Computed values

formula & space group & functional & result \\
\hline
MgCaSi & Pnma, No. 62 & r²SCAN & Hill-averaged shear modulus GH 44.03 GPa; Young's modulus E in the Hill approximation 103.8 GPa; Voigt-Reuss-Hill Poisson ratio ν_VRH 0.178; polycrystalline longitudinal sound velocity 7.076 km s⁻¹; vt (polycrystal) 4.427 km s⁻¹ \\
Mg2BaAs2 & C2/m, No. 12 & GGA-PBEsol & Hill-averaged shear modulus GH 34.95 GPa; Young's modulus E in the Hill approximation 84.72 GPa; Voigt-Reuss-Hill Poisson ratio ν_VRH 0.212; polycrystalline longitudinal sound velocity 4.760 km s⁻¹; vt (polycrystal) 2.877 km s⁻¹; Debye characteristic temperature from elastic data 317.9 K \\